1. monoclinic HfTaSnSe6 in Cm, No. 8, neutral Se vacancy (V(Se)) (next to 2 Hf and 1 Ta), 27 atoms/cell: rVV10 mean outward relaxation of the nearest neighbours around the defect 0.343 Å, largest displacement magnitude among host-lattice atoms 0.375 Å
2. tetragonal YbCoIn5 in P4/mmm, No. 123, neutral In antisite on the Yb site (In(Yb)), 28 atoms/cell: DFT-r2SCAN mean outward relaxation of the nearest neighbours around the defect 0.001 Å, largest displacement magnitude among host-lattice atoms 0.106 Å
3. cubic MgYPt2 in Fm-3m, No. 225, neutral Y vacancy (V(Y)), 32 atoms/cell: DFT-r2SCAN mean outward relaxation of the nearest neighbours around the defect -0.198 Å, largest displacement magnitude among host-lattice atoms 0.807 Å
4. tetragonal SnAs in I4mm, No. 107, neutral As antisite on the Sn site (As(Sn)), 32 atoms/cell: DFT-r2SCAN mean outward relaxation of the nearest neighbours around the defect -0.069 Å, largest displacement magnitude among host-lattice atoms 0.204 Å
5. hexagonal Hf4AlC2Te in P-6m2, No. 187, neutral Hf antisite on the Al site (Hf(Al)), 32 atoms/cell: DFT-r2SCAN mean outward relaxation of the nearest neighbours around the defect 0.019 Å, largest displacement magnitude among host-lattice atoms 0.107 Å
6. cubic IrPtCuAl in F-43m, No. 216, neutral Pt vacancy (V(Pt)), 32 atoms/cell: DFT-r2SCAN mean outward relaxation of the nearest neighbours around the defect -0.141 Å, largest displacement magnitude among host-lattice atoms 0.183 Å
7. trigonal Mg2Zn4S5Te in P3, No. 143, neutral Zn vacancy (V(Zn)) (next to 3 S and 1 Te), 36 atoms/cell: DFT-r2SCAN mean outward relaxation of the nearest neighbours around the defect 0.054 Å, largest displacement magnitude among host-lattice atoms 0.240 Å
8. tetragonal LaRhAl5 in P4/mmm, No. 123, neutral La antisite on the Rh site (La(Rh)), 28 atoms/cell: DFT-r2SCAN (remark: doubtful: a label or description may not fit the structure that was computed) mean outward relaxation of the nearest neighbours around the defect 0.056 Å
9. CrMn5Fe2 in I4/mmm, neutral Fe-on-Mn antisite (next to 2 Cr, 4 Fe and 6 Mn), 32-atom cell: DFT-r2SCAN (remark: doubtful: the cell may not be fully relaxed) mean outward relaxation of the nearest neighbours around the defect -0.028 Å, largest displacement magnitude among host-lattice atoms 0.101 Å
10. trigonal In2GaAl3P6 in P3m1, No. 156, neutral In vacancy (V(In)) (site 2 of 2), 36 atoms/cell: DFT-r2SCAN mean outward relaxation of the nearest neighbours around the defect -0.244 Å, largest displacement magnitude among host-lattice atoms 0.362 Å
11. Y2In5Sn in Pbam, neutral In-on-Sn antisite, 32-atom cell: DFT-r2SCAN mean outward relaxation of the nearest neighbours around the defect -0.007 Å, largest displacement magnitude among host-lattice atoms 0.046 Å
12. monoclinic ScSnF5 in C2/c, No. 15, neutral Sn vacancy (V(Sn)), 28 atoms/cell: DFT-PBEsol mean outward relaxation of the nearest neighbours around the defect 0.255 Å, largest displacement magnitude among host-lattice atoms 1.124 Å
13. rhombohedral LaMn4Se8 in R-3m, No. 166, neutral Se vacancy (V(Se)) (site 1 of 2), 26 atoms/cell: DFT-PBEsol mean outward relaxation of the nearest neighbours around the defect 0.464 Å, largest displacement magnitude among host-lattice atoms 0.513 Å
14. tetragonal Ta4Ir5Zn in P4/mmm, No. 123, neutral Ir antisite on the Ta site (Ir(Ta)) (site 2 of 2), 40 atoms/cell: DFT-r2SCAN mean outward relaxation of the nearest neighbours around the defect -0.019 Å, largest displacement magnitude among host-lattice atoms 0.061 Å
15. monoclinic In4Ga4As7Sb in Pm, No. 6, neutral Ga vacancy (V(Ga)) (site 1 of 4), 32 atoms/cell: DFT-r2SCAN mean outward relaxation of the nearest neighbours around the defect -0.280 Å, largest displacement magnitude among host-lattice atoms 0.321 Å
16. monoclinic Pb3CdSn2Te6 in Pm, No. 6, neutral Te vacancy (V(Te)) (next to 2 Cd, 2 Pb and 2 Sn), 24 atoms/cell: DFT-PBEsol mean outward relaxation of the nearest neighbours around the defect -0.048 Å, largest displacement magnitude among host-lattice atoms 0.350 Å
17. tetragonal V5Mo4 in I4/mmm, No. 139, neutral Mo antisite on the vanadium site (Mo(V)) (next to 4 Mo and 4 V), 27 atoms/cell: DFT-r2SCAN mean outward relaxation of the nearest neighbours around the defect 0.010 Å, largest displacement magnitude among host-lattice atoms 0.025 Å
18. Rb2Mn3Se4 in Ibam, neutral Mn vacancy (site 2 of 2), 36-atom cell: DFT-r2SCAN (remark: not the ground state) mean outward relaxation of the nearest neighbours around the defect 0.200 Å, largest displacement magnitude among host-lattice atoms 0.311 Å
19. Zr2CS MAX phase in P63/mmc, neutral Zr vacancy, 32-atom cell: DFT-r2SCAN mean outward relaxation of the nearest neighbours around the defect 0.124 Å, largest displacement magnitude among host-lattice atoms 0.124 Å
20. tetragonal Zn3GaO4 in I-42m, No. 121, neutral Ga antisite on the Zn site (Ga(Zn)) (site 2 of 2), 32 atoms/cell: DFT-r2SCAN mean outward relaxation of the nearest neighbours around the defect -0.058 Å, largest displacement magnitude among host-lattice atoms 0.058 Å
21. monoclinic ordered Sn0.4Si0.1Ge0.5 in Cm, No. 8, neutral Si antisite on the Ge site (Si(Ge)) (site 3 of 5), 30 atoms/cell: DFT-r2SCAN mean outward relaxation of the nearest neighbours around the defect -0.037 Å, largest displacement magnitude among host-lattice atoms 0.040 Å
22. tetragonal CaCd3O4 in P4/mmm, No. 123, neutral Ca vacancy (V(Ca)), 32 atoms/cell: DFT-r2SCAN mean outward relaxation of the nearest neighbours around the defect 0.136 Å, largest displacement magnitude among host-lattice atoms 0.202 Å
23. rhombohedral Tl3TaS3Se in R3m, No. 160, neutral S vacancy (V(S)), 32 atoms/cell: DFT-r2SCAN mean outward relaxation of the nearest neighbours around the defect 0.307 Å, largest displacement magnitude among host-lattice atoms 0.748 Å
24. tetragonal Ba5Sr4 in I4/mmm, No. 139, neutral Sr antisite on the Ba site (Sr(Ba)) (next to 4 Ba and 4 Sr), 27 atoms/cell: DFT-r2SCAN mean outward relaxation of the nearest neighbours around the defect -0.014 Å, largest displacement magnitude among host-lattice atoms 0.032 Å
25. monoclinic Rh4Sn3Sb in Pm, No. 6, neutral Sb vacancy (V(Sb)), 32 atoms/cell: DFT-r2SCAN mean outward relaxation of the nearest neighbours around the defect 0.069 Å, largest displacement magnitude among host-lattice atoms 0.124 Å
26. hexagonal V2RhC in P63/mmc, No. 194, neutral Rh vacancy (Vac(Rh)), 32 atoms/cell: DFT-r2SCAN mean outward relaxation of the nearest neighbours around the defect -0.021 Å, largest displacement magnitude among host-lattice atoms 0.058 Å
27. monoclinic Pd5AuAl6 in P2/m, No. 10, neutral Pd vacancy (V(Pd)) (site 2 of 3), 24 atoms/cell: DFT-r2SCAN mean outward relaxation of the nearest neighbours around the defect -0.083 Å, largest displacement magnitude among host-lattice atoms 0.117 Å
28. monoclinic TaMo10 in C2/m, No. 12, neutral Mo vacancy (V(Mo)) (site 4 of 5), 33 atoms/cell: DFT-r2SCAN mean outward relaxation of the nearest neighbours around the defect -0.027 Å, largest displacement magnitude among host-lattice atoms 0.083 Å
29. Ti5Ru6Sb in Immm, neutral Ru vacancy (next to 6 Ru, 1 Sb and 7 Ti), 24-atom cell: DFT-r2SCAN mean outward relaxation of the nearest neighbours around the defect -0.029 Å, largest displacement magnitude among host-lattice atoms 0.142 Å
30. hexagonal ScAuSi in P-6m2, No. 187, neutral Sc vacancy (V(Sc)) (site 2 of 2), 24 atoms/cell: DFT-r2SCAN mean outward relaxation of the nearest neighbours around the defect -0.051 Å, largest displacement magnitude among host-lattice atoms 0.117 Å
31. cubic Ta3Ru in Fm-3m, No. 225, neutral Ta antisite on the Ru site (Ta(Ru)), 32 atoms/cell: DFT-r2SCAN mean outward relaxation of the nearest neighbours around the defect 0.049 Å, largest displacement magnitude among host-lattice atoms 0.049 Å
32. tetragonal K2TiFeO6 in P4mm, No. 99, neutral O vacancy (V(O)) (next to 1 Fe), 40 atoms/cell: DFT-r2SCAN mean outward relaxation of the nearest neighbours around the defect 0.877 Å, largest displacement magnitude among host-lattice atoms 0.877 Å